crystal & symmetry & system & functional & remark & result \\
\hline
monoclinic La₆P₅S & C2/m, no. 12 & (010) slab, 6.3 Å thick layer & HSE03 & - & DOS within ~0.2 eV of EF 0.350 states/eV per atom \\
tetragonal BaRuIrGe₂ & I-4m2, no. 119 & (100) slab, 17.1 Å thick layer & vdW-DF2 & doubtful: it includes the strain energy of another functional's geometry & surface energy γ 1.1 J/m² \\
Ti3Ni & Pm-3n & Co substituting for Ni, 1 in 8 & DFT-PBEsol & - & DOS within ~0.4 eV of EF 1.324 states/eV per atom \\
LaAuInGa2 & Imm2 & - & PET-OMat-S (machine-learned potential) & - & min. optical phonon freq. at Γ (imag. as negative) 38.82 cm-1 \\
monoclinic ordered Hf₀.₇₅Ti₀.₂₅N & C2/m, no. 12 & N-site O (O_{N}) (site 1 of 5), 1 in every 24 substituted & DFT (LDA) & - & DOS within ~0.4 eV of EF 0.367 states/eV per atom \\
orthorhombic LaCoC₂ & Amm2, no. 38 & (010) slab, 11.3 Å thick layer & BEEF-vdW & - & DOS within ~0.2 eV of EF 0.310 states/eV per atom \\
orthorhombic CaInAlS₄ & Cmcm, no. 63 & neutral antisite In on the Al sublattice (In_{Al}), 28-atom supercell, elemental reference states & DFT (LDA) & doubtful: it includes the strain energy of another functional's geometry & energy of formation 1.3 eV \\
rhombohedral Zn₇SeTe₆ & R3m, no. 160 & Te-site Sb (Sb_{Te}) (site 4 of 6), 1 in every 18 substituted & DFT (r2SCAN) & - & unit-cell parameter a 4.275 Å; lattice parameter c 73.42 Å; average distance from the dopant site to its 4 nearest neighbors 2.583 Å; atomic volume change ΔΩ/Ω0 -0.168 % \\
Ta3NbMn2 & P4/mmm & (101) surface, 11.7 Å film & DFT (r2SCAN) & - & surface energy γ 3.1 J/m² \\
tetragonal AlB₂P₂As & I-4m2, no. 119 & (100) slab, 6.9 Å thick layer & PBEsol+D3(BJ) & doubtful: it includes the strain energy of another functional's geometry & surface energy γ 1.6 J/m² \\
YAgZrS4 & Imma & - & MS0 & - & median photon energy of the optical transitions 4.879 eV \\
Sb4Te3 & C2/m & - & HSE06+D3(BJ) & - & calculated energy of the lowest unoccupied state relative to the highest occupied state 0.016 eV \\
cubic Sc₆In₂N & Fm-3m, no. 225 & (111) slab, 10.3 Å thick layer & DFT (r2SCAN) & - & average distance from each atom to its closest neighbor 2.415 Å; geometric slab thickness excluding atomic radii 7.861 Å; shortest interatomic distance 2.176 Å \\
tetragonal La₄YIn₅ & P4/mmm, no. 123 & - & DFT (r2SCAN) & - & E_form -0.6 eV/atom \\
rhombohedral TaSe₂H & R3m, no. 160 & - & HSE12s & - & calculated direct gap Eg,dir 2.772 eV; hole effective mass (harmonic mean over directions) 0.755 m_e \\
rhombohedral GdNiO₃ (gadolinium nickelate) & R-3c, no. 167 & O-site N (N_{O}), dopant: N, 8.33% & DFT (r2SCAN) & - & DOS within ~0.4 eV of EF 0.192 states/eV per atom; degree of spin polarisation around EF 68.20 %; net magnetic moment of the simulation cell (spin only) 31 Bohr magnetons; maximum atom-resolved spin moment 6.926 Bohr magnetons \\
Co2MoSi3 & R3m & Sb substituting for Si (site 1 of 3), 1 in 12 & mBEEF & doubtful: it includes the strain energy of another functional's geometry & substitution energy E_sub 1.5 eV \\
trigonal AlB₅P₄As₂ & P3m1, no. 156 & neutral B vacancy (V_{B}) (site 3 of 5), 36-atom supercell, elemental reference states & PET-OMat-S (machine-learned potential) & - & energy of formation 3.0 eV \\
orthorhombic LiFePO₄ (LFP) & Cmcm, no. 63 & neutral Fe vacancy (V_{Fe}), 28-atom host supercell & vdW-DF-C09 & doubtful & calculated max. energy gap near EF 0.330 eV \\
orthorhombic RbPdCuF₅ & Imma, no. 74 & neutral Pd vacancy (V_{Pd}), 32-atom host supercell & DFT (r2SCAN) & - & DOS within ~0.4 eV of EF 0.172 states/eV per atom; degree of spin polarisation around EF -47.13 %; net magnetic moment of the simulation cell (spin only) 2.002 Bohr magnetons; maximum atom-resolved spin moment 0.884 Bohr magnetons \\
rhombohedral NbW₇ & R-3m, no. 166 & neutral antisite Nb on the W sublattice (Nb_{W}) (site 2 of 3), 32-atom host supercell & r2SCAN+D3(BJ)+SOC & - & DOS within ~0.4 eV of EF 0.366 states/eV per atom \\
monoclinic Sc₂Pt₂Ga₃Al & Cm, no. 8 & (010) slab, 8.4 Å thick layer & DFT (r2SCAN) & - & DOS within ~0.2 eV of EF 0.430 states/eV per atom \\
monoclinic Ag₂Ga₂SSe₃ & C2, no. 5 & - & rev-vdW-DF2 & doubtful: it includes the strain energy of another functional's geometry & E_form -0.5 eV/atom \\
rhombohedral ZnAlSbTe & R3m, no. 160 & - & HSE12 & - & calculated direct gap Eg,dir 2.270 eV; hole effective mass (harmonic mean over directions) 0.224 m_e \\